compound  symmetry  system  theory  remark  result
thallium in copper at −0.8 GPa and 100 °C  -  -  VASP (PBE)  positive pressure is hydrostatic tension  vacancy–solute binding energy 0.399 eV; barrier for the solute jump into a neighboring vacancy 0.160 eV; solute relaxation volume 13.7 Å3; log₁₀ D_solute (cm²/s) -22.28
Ba2Pt2BCl2  I4/mmm  -  r2SCAN+rVV10  -  calculated density 7.47 g/cm³; energy relative to competing phases 59 meV atom⁻¹; E_coh 5.32 eV atom⁻¹; density of states at the Fermi energy 0.28 per eV per atom
Sc3Ni4Sn3  P3m1  -  r2SCAN  -  V/N 17.4 Å^3/atom
AlN: AlN with 2 O added and 3 N removed, in charge state +2, structure 45ce17  -  -  r2SCAN  -  energy relative to the starting structure -0.43 eV
Zr5Ga4  P63/mcm  (11-22) surface plane  r2SCAN  -  work function Φ 3.96 eV
ScZr3  Pm-3m  (110) surface plane  PBE  -  γ_surf 1.55 J/m²
CaTbAl6H  Amm2  no spin  r2SCAN  -  V/N 18.0 Å^3/atom
CuMo6S8  P1  -  r2SCAN  -  magnetization M 0.00 μ_B/atom